First-principles data

According to SevenNet-0 (machine-learned potential), C4NbZr3 in R-3m, No. 166 ((0001) plane strained biaxially by -2%) has an elastic strain energy of 13.93 meV atom⁻¹ and an average of the two in-plane principal stresses (tension taken as positive) of -8.918 GPa. At the PET-OMat-S (machine-learned potential) level, Ga4InN6Y in P3m1, No. 156 ((0001) plane strained biaxially by -1.5%) shows an elastic strain energy of 5.334 meV atom⁻¹ and an average of the two in-plane principal stresses (tension taken as positive) of -4.296 GPa. At the RPBE level, Cd2SSe in P-4m2 (+3% biaxial strain in the (001) plane, other dimensions held) shows an elastic strain energy of 13.35 meV atom⁻¹ and an average of the two in-plane principal stresses (tension taken as positive) of 2.457 GPa. At the PET-OMAD-S (machine-learned potential) level, InAlAs2 in P3m1 (+3.6% uniaxial strain along [0001], other dimensions held) shows an elastic strain energy of 11.57 meV atom⁻¹ and an applied uniaxial stress (σ > 0 for tension) of 3.952 GPa. According to PBE, C5Si3 in P-43m, No. 215 ((001) plane strained biaxially by -2.25%) has an elastic strain energy of 15.79 meV atom⁻¹ and an average of the two in-plane principal stresses (tension taken as positive) of -12.44 GPa. According to RPBE, Cs2HfI6 in Fm-3m (+2% biaxial strain in the (110) plane) has an elastic strain energy of 0.907 meV atom⁻¹ and an average of the two in-plane principal stresses (tension taken as positive) of 0.137 GPa. According to SevenNet-0 (machine-learned potential), Ca7La in P-6m2, No. 187 ((0001) plane strained biaxially by -3%) has an elastic strain energy of 8.201 meV atom⁻¹ and an average of the two in-plane principal stresses (tension taken as positive) of -1.096 GPa. At the SevenNet-l3i5 (machine-learned potential) level, SnTi3 in Pm-3m, No. 221 (+1.5% axial strain in the [001] direction) shows an elastic strain energy of 0.498 meV atom⁻¹ and an applied uniaxial stress (σ > 0 for tension) of 0.605 GPa. According to PBEsol+D3, As2In4NP in Pm, No. 6 (+1.2% axial strain in the [010] direction) has an elastic strain energy of 0.867 meV atom⁻¹ and an applied uniaxial stress (σ > 0 for tension) of 0.970 GPa. At the PET-MAD-S 1.6 (machine-learned potential) level, GeSi2N4 in P21/m (-3.6% biaxial strain in the (001) plane, other dimensions held) shows an elastic strain energy of 50.72 meV atom⁻¹ and an average of the two in-plane principal stresses (tension taken as positive) of -22.11 GPa. At the PBEsol level, AlGaNP in Cm, No. 8 ((001) in-plane biaxial strain of +1.6%, no out-of-plane cell relaxation) shows an elastic strain energy of 6.277 meV atom⁻¹ and an average of the two in-plane principal stresses (tension taken as positive) of 4.138 GPa. At the MACE-MPA-0 (machine-learned potential) level, AlAs2B in I2_12_12_1, No. 24 (-2% axial strain in the [001] direction) shows an elastic strain energy of 1.430 meV atom⁻¹ and an applied uniaxial stress (σ > 0 for tension) of -1.223 GPa. According to PBEsol, Al2GaInSb4 in P3m1, No. 156 ((0001) plane strained biaxially by -2%) has an elastic strain energy of 8.534 meV atom⁻¹ and an average of the two in-plane principal stresses (tension taken as positive) of -2.313 GPa. At the SevenNet-0 (machine-learned potential) level, GeO6Si2 in C222, No. 21 ((001) plane strained biaxially by -0.8%) shows an elastic strain energy of 0.701 meV atom⁻¹ and an average of the two in-plane principal stresses (tension taken as positive) of -0.944 GPa. At the PET-MAD-S 1.6 (machine-learned potential) level, In4AlGaSb6 in P3m1 (-1.6% biaxial strain in the (0001) plane) shows an elastic strain energy of 5.010 meV atom⁻¹ and an average of the two in-plane principal stresses (tension taken as positive) of -1.532 GPa. According to rigid-ion Morse (force field), ordered Ge0.5Si0.5O2 in Cmmm, No. 65 ((001) plane strained biaxially by +1.6%) has an elastic strain energy of 6.211 meV atom⁻¹ and an average of the two in-plane principal stresses (tension taken as positive) of 6.728 GPa.